Computed values

* Al-terminated Al$_{3}$Ta(110) surface with one Al atom at 1.1 Å depth replaced by Ge: BEEF-vdW on rescaled rev-vdW-DF2 geometries (remark: the same calculation in rev-vdW-DF2 missed its lab check on pure metals) E$_{sub}$ (Ge replacing Al, solid Ge and Al as references) 0.30 eV, segregation energy ΔE$_{seg}$ referenced to a like site 4.0 Å beneath the surface (negative values favour this site) -0.22 eV
* the gas-phase reaction Co(CO)3(NO) → Co(CO)3 + NO: PBE0-D3(BJ) (remark: not checked against measurements) 298 K enthalpy of reaction 180.5 kJ mol⁻¹, ΔS$_{rxn}$ (298 K, 1 bar) 171 J/(mol K)
* HF attack on a GeH(GeH$_{3}$)$_{2}$-SiH$_{3}$ cluster representing SiGe with Ge–Si bond rupture in aqueous medium, 1 M etchant, +3 explicit H2O, direct reaction, no adduct formed: r²SCAN-D4/SMD//B3LYP-D4 (remark: this method missed its lab check) Gibbs free energy of association of the separated reactants into the reactant complex at 25 °C 27.4 kJ mol⁻¹, Gibbs energy of activation Δ‡G at 25 °C referenced to the separated reactants (Ge–F bond making, Ge–Si bond breaking, hydrogen transfer) 189.0 kJ mol⁻¹, G$_{rel}$ of the product complex (25 °C, reference: infinitely separated reactants) 33.9 kJ mol⁻¹
* splitting of adsorbed SiH$_{2}$I$_{2}$ into adsorbed SiHI$_{2}$ and one hydrogen adatom on Si-terminated CoSi$_{2}$(111) with silicon predeposited at an areal density of 16.1 atoms/nm², lateral cell area: 1.12 nm²: harmonic transition-state theory on RPBE//rev-vdW-DF2 (remark: the reactant is unbound in this method, so this means little) log10 of the forward rate constant in s⁻¹ at 200 °C 7.4, log10 of the forward rate constant in s⁻¹ at 300 °C 8.3, log10 of the forward rate constant in s⁻¹ at 400 °C 9.0
* initially bare Ge(100), with buckled dimers (p(2×2)), after adsorbing 9.4 O per nm², 1.28 nm² cell: r²SCAN+rVV10 (remark: a rebuilt layer, which a real surface needn't reach) ⟨q$_{Bader}$⟩ before modification, lifted surface Ge bonded to 2 added O 0.03 e, Bader charge after modification (mean), lifted surface Ge bonded to 2 added O 1.33 e
* a-TiO$_{2}$ with a surface OH coverage of 4.1 per nm², reaction [C5H5N]H* + HfCl4 → [C5H5N]HfCl3* + HCl at a full inhibitor layer of pyridine (bound by pyridine + H* → C5H6N*; 1.4 per nm²), less one molecule per cell,, 1.46 nm² supercell, gas pressure 10 Pa: transition-state theory on HSE06-D3(BJ)//r²SCAN+rVV10 (remark: not checked against measurements; one patch of a glass that a learned potential made; with estimated vibrations) log10 of the net rate per site in s⁻¹ at 150 °C, ignoring competing reactions -23.0, log10 of the net rate per site in s⁻¹ at 250 °C, ignoring competing reactions -16.1, log10 of the net rate per site in s⁻¹ at 350 °C, ignoring competing reactions -11.4
* adsorbate-free Si(100) with buckled Si-Si dimers in a p(2×2) arrangement, O atom (in C5MoO5; bonded to C; O-C 1.14 Å) of reacted Mo(CO)6 (split into C5MoO5 (on Si) and CO (on Si)), θ = 0.85 nm⁻²: r²SCAN ΔSCF on r²SCAN+rVV10 geometries (remark: not checked against measurements; other products may be lower) initial-state part of the O 1s shift (relative to O bonded to C in gaseous hexacarbonylmolybdenum) 0.53 eV
* GaAs, defect pair of a missing gallium atom and oxygen incorporated on the arsenic sublattice, net charge 0, S = 1 spin state, roughly Cs-symmetric: hybrid DFT (HSE06) total spin population on the As atoms 1.69 electrons, total spin population on the Ga atoms 0.30 electrons, total spin population on the O atoms 0.00 electrons
* amorphous InGaZnO$_{4}$ with a low mass density of 5.53 g cm⁻³, O atom (bonded to 2 In and 1 Ga; 2.39 Å from the defect) at an O vacancy (charge +2; the missing O was bonded to 1 In, 1 Ga and 1 Zn; nearest metals Ga at 2.0 Å, Zn at 2.1 Å, In at 2.3 Å, Ga at 2.6 Å and Ga at 3.3 Å): LAK on r²SCAN geometries (remark: such values missed their lab check; a learned potential made the glass; includes a lasting rearrangement of the glass) NQCC C_Q for ¹⁷O 5.12 MHz
* titanium–zirconium neutral-atom pair in isolation, lowest-energy spin-unrestricted solution found: scalar-relativistic LDA (remark: unlike r2SCAN's) net unpaired electron count at an internuclear distance of 0.3 Å 0.00, net unpaired electron count at an internuclear distance of 0.45 Å 0.00, net unpaired electron count at an internuclear distance of 1.2 Å 2, net unpaired electron count at an internuclear distance of 1.3 Å 2, net unpaired electron count at an internuclear distance of 1.4 Å 2, net unpaired electron count at an internuclear distance of 1.5 Å 2
* H interstitial in an amorphous In-Ga mixed oxide (In:Ga = 1:5 by moles of metal), mean over 9 sites with 1 In + 1 Ga around the site, Fermi level at the conduction band minimum, against ½H2: hybrid DFT (HSE06) (remark: a learned potential made the glass; not checked against measurements) defect formation energy for q = -1, with only the hydride counted at q = -1 0.67 eV
* grain-boundary Cu in bcc Mo, S3 (112)[1$\bar{1}$0] symmetric tilt boundary, areal solute density 1/0.73 nm⁻²: DFT (r2SCAN) (remark: not checked against measurements) E$_{seg}$^FS (substitutional site in bulk Mo → as-cleaved surface site, negative = bound) -1.08 eV